DFT-r2SCAN predicts that the 11 O atoms (those within 4 Å of the defect) at an O vacancy holding one H (charge -1; as H on metal; the missing O was bonded to 3 In and 1 Zn; nearest metals In at 2.0 Å, In at 2.1 Å, Zn at 2.4 Å, Zn at 3.2 Å and Zn at 3.2 Å) in amorphous indium gallium zinc oxide with an atomic ratio of In:Ga:Zn = 2:1:3 (remark: not checked against measurements; a learned potential made the glass; it may ionize in a larger cell; metals trap two of the electrons, and in HSE06 such forms are almost never as stable as charge +1; includes a lasting rearrangement of the glass; without the cell's charged background, about 0.2 eV higher per unit of positive charge) has a mean initial-state O 1s binding-energy shift (relative to the same atoms without the defect) of -0.10 eV.
DFT-r2SCAN gives the 14 non-hydroxyl O atoms (those within 4 Å of the defect) at interstitial H (charge -1; as a hydroxyl; nearest metals Ga at 2.5 Å, Zn at 2.5 Å, Zn at 2.6 Å, Ga at 2.7 Å and In at 2.9 Å) in amorphous indium gallium zinc oxide with an atomic ratio of In:Ga:Zn = 1:3:2 (remark: not checked against measurements; a learned potential made the glass; metals trap two of the electrons, and in HSE06 such forms are almost never as stable as charge +1; includes a lasting rearrangement of the glass; without the cell's charged background, about 0.2 eV higher per unit of positive charge) a mean initial-state O 1s binding-energy shift (relative to the same atoms without the defect) of -0.07 eV.
DFT-r2SCAN gives the 13 O atoms (those within 4 Å of the defect) at an O vacancy holding one H (charge +1; as H on metal; the missing O was bonded to 3 Ga; nearest metals Ga at 1.6 Å, Ga at 2.7 Å, Ga at 3.2 Å, Ga at 3.4 Å and Zn at 3.4 Å) in amorphous Ga-Zn oxide (Ga:Zn = 2:1) (remark: not checked against measurements; a learned potential made the glass; without the cell's charged background, about 0.2 eV higher per unit of positive charge) a mean initial-state O 1s binding-energy shift (relative to the same atoms without the defect) of 0.05 eV.
DFT-r2SCAN predicts that the 18 non-hydroxyl O atoms (those within 4 Å of the defect) at an O vacancy holding two H (charge +2; as one H on metal and a hydroxyl; the missing O was bonded to 3 Ga; nearest metals Ga at 1.8 Å, Ga at 1.8 Å, Ga at 2.3 Å, Ga at 2.9 Å and Ga at 3.3 Å) in amorphous form of Ga2O3 (remark: not checked against measurements; a learned potential made the glass; without the cell's charged background, about 0.2 eV higher per unit of positive charge) has a mean initial-state O 1s binding-energy shift (relative to the same atoms without the defect) of 0.24 eV.